{"formula": "BaCaPb (101) surface", "sg": "P4/nmm, tetragonal", "case": "17.8 Å thick", "xc": "r2SCAN+rVV10", "ionization energy [eV]": 3.85}
{"formula": "Au2AgIn2 (100) surface", "sg": "Pmmn, orthorhombic", "case": "9.2 Å thick", "xc": "PET-OMat-S (machine-learned potential)", "surface energy [J/m²]": 0.55}
{"formula": "Al2VO5", "sg": "Cmcm, orthorhombic", "xc": "r2SCAN-L", "density of states within about 0.4 eV of the Fermi level [states/eV per atom]": 0.219, "spin polarisation near the Fermi level [%]": 99.03, "largest spin moment on one atom [μB]": 0.975}
{"formula": "ordered In0.2Ga0.8As0.4Sb0.6", "sg": "R3m, rhombohedral", "case": "point defect Se_{Sb} (site 3 of 3), 1 in every 9 substituted", "xc": "HSE06", "density of states within about 0.4 eV of the Fermi level [states/eV per atom]": 0.133}
{"formula": "NbPtGe (11-20) surface", "sg": "P-6m2, hexagonal", "case": "8.6 Å thick", "xc": "LDA", "remark": "doubtful: it includes the strain energy of another functional's geometry", "surface energy [J/m²]": 1.86}
{"formula": "Ti2W3N5", "sg": "P-6m2", "case": "C substituting for N (site 2 of 3), 1 in 20", "xc": "PBEsol", "density of states within about 0.4 eV of the Fermi level [states/eV per atom]": 0.291}
{"formula": "Ti3Te2", "sg": "I4/mmm, tetragonal", "xc": "HSE06+D3(BJ)", "density of states within about 0.4 eV of the Fermi level [states/eV per atom]": 0.531}
{"formula": "ScCu2Si", "sg": "Cmcm", "case": "(001) surface, 12.6 Å film", "xc": "HSE06", "remark": "doubtful: it includes the strain energy of another functional's geometry", "surface energy [J/m²]": 1.58}
{"formula": "TaRuSi", "sg": "P21/m", "xc": "r2SCAN+D3(BJ)", "density of states within about 0.4 eV of the Fermi level [states/eV per atom]": 0.577}
{"formula": "TiMo8 (110) surface", "sg": "I4/mmm, tetragonal", "case": "13.3 Å thick", "xc": "PET-OMat-S (machine-learned potential)", "surface energy [J/m²]": 2.80}
{"formula": "Hf3CSb (100) surface", "sg": "Cmcm, orthorhombic", "case": "3.5 Å thick", "xc": "rev-vdW-DF2", "work function [eV]": 3.54}
{"formula": "NaTl2CrCl6 (11-20) surface", "sg": "P-3m1, trigonal", "case": "13.8 Å thick", "xc": "r2SCAN", "magnetic moment [μB per atom]": 0.30}
{"formula": "orthorhombic SiAs2", "sg": "Pbam", "xc": "HSE06+D3", "computed band gap [eV]": 1.63}
{"formula": "VCu2", "sg": "P6/mmm, hexagonal", "xc": "r2SCAN", "density of states within about 0.2 eV of the Fermi level [states/eV per atom]": 0.358, "mean Fermi velocity [10⁵ m/s]": 4.011}
{"formula": "V2TaNbO8", "sg": "Immm", "case": "(001) surface, 10.0 Å film", "xc": "HSE06", "remark": "doubtful", "computed band gap [eV]": 0.54}
{"formula": "ZrP2O6F2", "case": "point defect Cl_{F} in a sheet, 1 in every 6 substituted", "xc": "r2SCAN", "remark": "doubtful", "electron affinity [eV]": 3.28}
{"formula": "Y8Ge3TeSe4", "sg": "R-3m", "xc": "r2SCAN+rVV10", "density of states within about 0.4 eV of the Fermi level [states/eV per atom]": 0.239}
{"formula": "Ba2NiP", "sg": "R3m", "xc": "r2SCAN", "lattice constant a [Å]": 4.181, "lattice constant c [Å]": 26.16}
{"formula": "HfWO4 (110) surface", "sg": "I41md, tetragonal", "case": "9.6 Å thick", "xc": "MS-PBEl", "remark": "doubtful: the gap is so narrow that the bands may be crossed or inverted", "computed band gap [eV]": 0.08}
{"formula": "Ru (0001) surface", "sg": "R-3m, rhombohedral", "case": "10.7 Å thick", "xc": "HSE06", "density of states within about 0.2 eV of the Fermi level [states/eV per atom]": 0.809}
{"formula": "NiCu5Al4", "sg": "Cm, monoclinic", "xc": "PBEsol", "volume [Å³ per atom]": 13.0}
{"formula": "Cu2HfSe2Te (110) surface", "sg": "C2/m, monoclinic", "case": "3.8 Å thick", "xc": "r2SCAN+rVV10", "ionization energy [eV]": 5.58}
{"formula": "ScAgTe2 (001) surface", "sg": "P-421m, tetragonal", "case": "13.7 Å thick", "xc": "r2SCAN", "computed band gap [eV]": 1.09}
{"formula": "NbMoSi2C4", "sg": "P3m1, trigonal", "case": "point defect Sb_{Si} (site 1 of 2), 1 in every 8 substituted", "xc": "PBEsol", "substitution energy [eV]": 2.72}
{"formula": "low-cristobalite BeF2 (001) surface", "case": "5.0 Å thick", "xc": "TPSS", "remark": "doubtful: it includes the strain energy of another functional's geometry", "surface energy [J/m²]": 0.71}
{"formula": "Ti2ZnGe3", "case": "film, in (110) orientation,, thickness ≈ 8 Å, indices referred to the ordered cell, Zr substituted for the outermost Ti", "xc": "PBEsol", "mean distance to the nearest neighbour [Å]": 2.566, "height between the outermost atoms [Å]": 7.379, "distance from a replaced site to the nearest atom of the rest of the film [Å]": 2.593}
{"formula": "Sc3Ga2Al3P8", "sg": "Cmm2, orthorhombic", "case": "neutral point defect Va_{Sc} (site 2 of 2), 32-atom supercell, elemental reference states", "xc": "revTPSS", "remark": "doubtful: it includes the strain energy of another functional's geometry", "formation energy [eV]": 4.40}
{"formula": "Ca3InO", "sg": "P63/mmc, hexagonal", "xc": "PBEsol", "bulk modulus [GPa]": 43}
{"formula": "ZrSe2Cl2", "case": "F substituting for Cl in a sheet, 25% F", "xc": "TPSS", "remark": "doubtful", "ionization energy [eV]": 5.83}
{"formula": "Pt2B", "sg": "P63/mmc, hexagonal", "xc": "TM", "density of states within about 0.4 eV of the Fermi level [states/eV per atom]": 0.505}
{"formula": "ordered GeS0.125Se0.375Te0.5", "sg": "Pm, monoclinic", "case": "point defect P_{Te} (site 4 of 4), 1 in every 8 substituted", "xc": "OFR2", "remark": "doubtful: it includes the strain energy of another functional's geometry", "substitution energy [eV]": 0.57}
{"formula": "Al2B5N5As2", "sg": "R3m, rhombohedral", "case": "point defect P_{N} (site 4 of 5), 20% P substitution", "xc": "r2SCAN+rVV10", "density of states within about 0.4 eV of the Fermi level [states/eV per atom]": 0.087}